DFT results

DD-PBE0 on HSE06 geometries predicts that Tc on a lattice site in diamond cubic silicon (charge 0, spin 1/2, about D2d symmetry, nucleus: Si with 3 Si at 2.36 Å and 1 Tc at 2.37 Å, 2.37 Å from the atom with the most spin, mean of 4 alike) has a net spin on the atom (in its Voronoi cell) of -0.003 electrons.